DFT results

According to r²SCAN+U, Fe2AsF3 in P-1, No. 2 has a maximum on-site magnetic moment of 3.34 μB, a spontaneous magnetization of 0.00 T and a min(E_non-FM) − EFM of -32.7 meV per magnetic atom.
At the r²SCAN+U level, Na5Fe3O8 in P2/m, No. 10 (remark: the magnetic order is undecided) shows a maximum on-site magnetic moment of 4.02 μB, a spontaneous magnetization of 0.00 T, an absolute spin polarisation at the Fermi level of 0.0 % and a min(E_non-FM) − EFM of -1 meV per magnetic atom.
At the r2SCAN level, CeIr2B2 in Fddd, No. 70 (remark: the magnetic order is undecided) shows a maximum on-site magnetic moment of 0.96 μB, a spontaneous magnetization of 0.17 T, an absolute spin polarisation at the Fermi level of 29 % and a min(E_non-FM) − EFM of 0.0 meV per magnetic atom.
At the r²SCAN+rVV10 level, Mn5Ni6P6 in I4/mmm shows a maximum on-site magnetic moment of 4.07 μB, a spontaneous magnetization of 0.22 T, an absolute spin polarisation at the Fermi level of 11 % and a min(E_non-FM) − EFM of -161 meV per magnetic atom.
According to r²SCAN+U, ZnMn3Fe2O8 in Imm2 has a maximum on-site magnetic moment of 3.96 μB, a spontaneous magnetization of 0.38 T and a min(E_non-FM) − EFM of -79 meV per magnetic atom.
According to r²SCAN+U, Mn(ClO4)2 in R-3 has a maximum on-site magnetic moment of 4.30 μB, a spontaneous magnetization of 0.00 T and a min(E_non-FM) − EFM of -1 meV per magnetic atom.
At the r2SCAN level, RbBaGdH6 in P21, No. 4 shows a maximum on-site magnetic moment of 6.86 μB, a spontaneous magnetization of 0.00 T and a min(E_non-FM) − EFM of -3 meV per magnetic atom.
At the r2SCAN level, ReNF in P21/c, No. 14 shows a maximum on-site magnetic moment of 0.24 μB, a spontaneous magnetization of 0.00 T, an absolute spin polarisation at the Fermi level of 0.0 % and a min(E_non-FM) − EFM of -8 meV per magnetic atom.